Crystal & Space group & System & Functional & Remark & Highest zone-center phonon [cm⁻¹] \\
\hline
TiTaWGa & F$\bar{4}$3m & - & PET-MAD-S 1.6 (machine-learned potential) & without LO-TO splitting & 233 \\
Ba$_{2}$As & I4/mmm & +3% biaxial strain in the (100) plane & MACE-MPA-0 (machine-learned potential) & without LO-TO splitting & 101 \\
LaHgPO & P4/nmm & - & DFT-HSE06 & without LO-TO splitting & 417 \\
ordered Sn$_{0.5}$Si$_{0.5}$PbO$_{4}$ & C2/m & - & DFT-PBEsol & without LO-TO splitting & 708 \\
ZrV$_{2}$Al$_{2}$ & P4/mbm & - & MACE-MPA-0 (machine-learned potential) & without LO-TO splitting & 375 \\
ordered GeS$_{0.2}$Se$_{0.6}$Te$_{0.2}$ & R3m & - & DFT-r2SCAN & without LO-TO splitting & 254 \\
BeHgS2 & R3m & - & DFT-r2SCAN & without LO-TO splitting & 589 \\
FeCo2NiN & P4/mmm & - & DFT-HSE06 & without LO-TO splitting & 762 \\
YScO$_{3}$ & Imma & - & DFT-r2SCAN & without LO-TO splitting & 704 \\
ordered SnS$_{0.25}$Se$_{0.5}$Te$_{0.25}$ & Cmmm & - & DFT (LDA) & without LO-TO splitting & 163 \\
Ti$_{3}$NiRh$_{2}$ & P4/mmm & - & PET-OMat-S (machine-learned potential) & without LO-TO splitting & 258 \\
high-temperature Ru$_{2}$Ge$_{3}$ & - & - & PET-OMat-S (machine-learned potential) & without LO-TO splitting & 313 \\
Au2Ag3 & I4/mmm & at 3 GPa & DFT-PBEsol & without LO-TO splitting & 165 \\
Zr3Co & Cmcm & - & DFT-r2SCAN & without LO-TO splitting & 217 \\
BeCdGe2As4 & I-4 & - & DFT-PBEsol & without LO-TO splitting & 481 \\
HgSbO2F & P21/m & on the lattice of CdSbO2F & rVV10 & doubtful: a control may not isolate what it is meant to, or may not be quite as described; without LO-TO splitting & 613 \\
Ti$_{4}$IrAg & P4/mmm & at 4 GPa & DFT-HSE06 & without LO-TO splitting & 378 \\
PdTeO$_{3}$ & P2$_{1}$/m & - & rVV10 & without LO-TO splitting & 618 \\
Li2TeO3 & P321 & - & DFT-r2SCAN & without LO-TO splitting & 759 \\
AgPtCu & P4/nmm & on the lattice of CoPtCu & DFT-PBEsol & without LO-TO splitting & 320 \\
L12 ZrAl3 & Pm-3m & - & DFT-HSE06 & without LO-TO splitting & 330 \\
KIrS$_{2}$ & P$\bar{3}$m1 & - & DFT-r2SCAN & without LO-TO splitting & 347 \\
2H-ScCuO2 & P63/mmc & - & DFT-r2SCAN & without LO-TO splitting & 749 \\
NaTaN$_{2}$ & I$\bar{4}$2d & - & DFT-PBEsol & without LO-TO splitting & 973 \\
ordered Ga$_{0.25}$Al$_{0.75}$As$_{0.25}$Sb$_{0.75}$ & R3m & +1.5% uniaxial strain along [1-100] & DFT-PBEsol & without LO-TO splitting & 348 \\
Li$_{2}$TlAsO$_{4}$ & I$\bar{4}$2m & - & DFT-r2SCAN & without LO-TO splitting & 783 \\
ordered SrZr$_{0.5}$Ti$_{0.5}$O$_{3}$ & C2/m & - & r2SCAN+D3(BJ)-ATM & without LO-TO splitting & 824 \\
ZrNb4 & R-3m & - & DFT-PBEsol & without LO-TO splitting & 186 \\
La2FeAlO6 & I4/m & - & DFT-HSE06 & not the ground state; without LO-TO splitting & 752 \\
Ag$_{3}$AuTeSe & R3 & - & DFT-HSE06 & without LO-TO splitting & 201 \\
ordered Ga$_{0.25}$Al$_{0.75}$P$_{0.5}$Sb$_{0.5}$ & P$\bar{4}$m2 & +2% uniaxial strain along [001] & DFT-r2SCAN & without LO-TO splitting & 406 \\
Mg$_{2}$CdO$_{3}$ & P$\bar{3}$m1 & - & DFT-PBEsol & without LO-TO splitting & 579 \\